Crystal & Symmetry & Functional & Result \\
\hline
KTlS & P2$_1$/m & r2SCAN+rVV10 & computed minimum direct energy gap 2.05 eV \\
Ga$_2$(BO$_3$)F$_3$ & R32 & DD-r2SCANH with spin-orbit coupling & offset of the lowest direct gap above the band gap computed with DD-r²SCANH 0.17 eV \\